DFT results

r2SCAN + one-dimensional multiphonon theory with HSE06 coupling predicts that a Ta interstitial in 4H-silicon carbide (M_tot = 0 μ_B at q = +3, M_tot = 1 μ_B at q = +2) (remark: from an extrapolated curve; other routes probably dominate; such values missed their lab check badly, and real capture can be far faster) has a direct multiphonon electron capture cross-section at 300 K, charge state +3 of 3.3e-22 cm². r2SCAN with semicore states predicts that an O atom (bonded to 1 In, 1 Ga and 1 Zn at 1.85 to 2.12 Å) in amorphous InGaZnO4 (quenched structure 3, no defects) (remark: such values missed their lab check; a learned potential made the glass) has a C_Q(¹⁷O) of 5.02 MHz. r2SCAN + T-matrix and Boltzmann transport gives substitutional Be on the In site in zinc blende indium(III) arsenide (charge -1, defect conc. 1E20 cm-3, w/o free-carrier scattering) (remark: this method missed its lab check on dopants that give free carriers; the defect's scattering is probably a little low; the host's gap nearly or wholly closes in this functional) a κph at 300 K for a 20 nm phonon-boundary scattering length of 2.73 W/(m·K), a κph at 300 K for a 100 nm phonon-boundary scattering length of 5.57 W/(m·K) and a κph at 300 K for a 1000 nm phonon-boundary scattering length of 11.0 W/(m·K). PBEsol + Boltzmann transport with a constant mean free path predicts that the hafnium ruthenium silicide HfRuSi (P-62m, #189) (cell and coordinates from the r²SCAN meta-GGA) (remark: the same calculation in r2SCAN missed its lab check; so anisotropic that a polycrystal's value can lie far from the mean) has an apparent charge-carrier density from the modulus of the mean Hall constant at 295 K of 1.66 ×10²² cm⁻³ and a Hall mobility at 295 K divided by the mean free path in nm of 2.46 cm²/(V s). r²SCAN gives vacancy-assisted Cu migration in titanium mononitride (TiN) (Fm-3m, #225) (N-site substitutional–vacancy pair, vacancy also on the N site) (remark: not checked against measurements; activation energies built on it missed their lab check) a migration barrier in all three dimensions of 2.89 eV and a highest saddle-point energy for solute jumps, relative to the most stable solute–vacancy pair of 1.88 eV. r2SCAN+rVV10 predicts that one Ti atom on free-standing pristine monolayer 1H-WSe2 (remark: this method missed its lab check; a lower state that displaces an atom of the sheet isn't counted) has a binding energy at the most stable site, relative to the free atom (positive = bound) of 1.74 eV and an energy relative to bulk Ti at its deepest site of 3.13 eV. r2SCAN+rVV10 gives a-SiO2 (free OH termination) + 2.8 HCl(ads)/nm² in a rearranged geometry (1.45 nm^2 surface supercell) (remark: a rebuilt layer, which a real surface needn't reach; one patch of a glass that a learned potential made) a valence band edge of the top half of the slab, referenced to the vacuum level of -8.35 eV and a lowest empty level of the top half of the slab, measured from vacuum of -2.29 eV. LAK on r2SCAN geometries gives an O atom (bonded to 3 Ga; 2.99 Å from the defect) at an O vacancy holding one H (charge +1; as H on metal; the missing O was bonded to 3 Ga; nearest metals Ga at 1.8 Å, Ga at 2.0 Å, Ga at 2.0 Å, Zn at 3.2 Å and Ga at 3.4 Å) in amorphous Ga-Zn oxide (Ga:Zn = 5:1) (remark: such values missed their lab check; a learned potential made the glass; includes a lasting rearrangement of the glass) a C_Q(¹⁷O) of 2.63 MHz. rev-vdW-DF2//r2SCAN+rVV10 predicts that the reaction O-[C6H11]* + Hf(NMe2)4 → O-Hf(NMe2)3* + [C6H11]NMe2 (Hf(NMe2)4 = tetrakis(dimethylamido)hafnium) at a full inhibitor layer of 3-hexyne (bound by hexyne + H* → C6H11*; 2.8 per nm²), less one molecule per cell, on native copper oxide modeled as Cu2O(100) with 5.6 bridging OH nm⁻² (simulation cell cross-section 1.43 nm²) (remark: not checked against measurements; other bonds change too; the separated products may be too high) has a ΔE_rxn (separated reactants → separated products) of 0.69 eV. r2SCAN ΔSCF on HSE06 geometries gives an O atom (bonded to 1 Al at 1.76 Å, 1 Ga at 1.99 Å and 1 In at 2.26 Å; 2.7 Å from the defect's centre; 0.6 Å into the amorphous In3GaZn2O8 from the interface) at an O vacancy (charge 0; 2.8 Å into the amorphous In3GaZn2O8 from the interface) in a stack of Al2O3 on In3GaZn2O8 (both amorphous) (remark: atoms' shifts narrowly missed their lab check; one small model of the interface; includes a wider rearrangement of the stack; not converged with the cell's size) an O 1s core-electron binding energy shift (ΔCEBE), zeroed at the interior average of the amorphous In3GaZn2O8 film without the defect of 0.25 eV. GGA-PBEsol predicts that the layered Ruddlesden-Popper perovskite Sr5Ti4O13 ((001) film at 0% biaxial strain, space group Ccc2, the ideal Ruddlesden-Popper cell's axes a ≤ b) (remark: not checked against measurements; functionals disagree on whether it's polar) has a mean polar off-centring of titanium along the a axis of 0.013 angstrom, an avg. Ti polar shift ∥ b of 0.013 angstrom and an average polar displacement of Ti along c of 0.000 angstrom. PBE0-D3(BJ)/SMD//B3LYP-D4 gives Si-H cleavage by HF2⁻(aq) in SiH(SiH3)2-H (cluster model for Si) (associative pathway, 6 additional explicit waters, etchant concentration 1 mol/L) (remark: this method missed its lab check) a ΔG of the reactant complex vs. separated reactants (25 °C) of 32.2 kJ/mol, a Gibbs free energy change at 25 °C from the separated reactants to transition state 1 (Si-F bond-forming step) of 82.2 kJ/mol, a ΔG of the adduct intermediate with respect to the separate reactants at 25 °C of 68.0 kJ/mol, a Gibbs free energy of TS2 (Si–H bond cleavage with H transfer) relative to the separated reactants at 25 °C of 83.0 kJ/mol and a Gibbs free energy of the product complex relative to the separated reactants at 25 °C of -15.8 kJ/mol. transition-state theory on optB88-vdW//r2SCAN+rVV10 gives bis(ethylbenzene)molybdenum adsorbed on a full inhibitor layer of butylphosphonic acid (bound by BuPO3H2 + OH* → PC4H10O3* + H2O; 5.4 per nm²) on amorphous Al2O3 surface bearing 7.2 OH groups per nm² (supercell area 1.11 nm², p_gas = 10 Pa) (remark: not checked against measurements; crowded by its periodic images; one patch of a glass that a learned potential made; the reference layer relaxed to a lower form; the slab has a lower form; with estimated vibrations) a log10 of the fractional coverage of physisorbed or chemisorbed intact molecules in equilibrium with the gas at 250 °C, not counting reactions of -4.8. r2SCAN+rVV10 on rev-vdW-DF2 geometries predicts that an ordered monolayer of the carboxylic acid C12H24O2 (R-COOH → RCOO* + ½ H2, R = undecyl) on pristine (100) facet of Cu (5.26 molecules per square nanometre, with 2 in the computational cell) (remark: not checked against measurements) has an energy change per molecule on reaction of the gas with the uncoated surface (negative if energy is released) of -2.07 eV and a work function of the bare surface of 4.66 eV. PBEsol + a Boltzmann size-effect model predicts that o-ScRuSi (no grain boundaries, completely diffuse surface scattering, orientation average) (remark: not checked against measurements; its bulk resistivity comes from a calculation that missed its lab check) has a resistivity at 295 K for a film thickness of 5 nm of 90.7 micro-ohm cm, a resistivity at 295 K for a film thickness of 10 nm of 82.6 micro-ohm cm, a resistivity at 295 K for a film thickness of 20 nm of 78.8 micro-ohm cm and a resistivity at 295 K for a film thickness of 50 nm of 76.7 micro-ohm cm. B2GP-PLYP-D3(BJ)//ωB97X-D3(BJ) predicts that the gas-phase dissociative ionization e⁻ + PH2(NEt2) → PH(NEt2)⁺ + H + 2 e⁻ (remark: not checked against measurements) has a reaction threshold energy from thermochemistry at 0 K of 9.44 eV.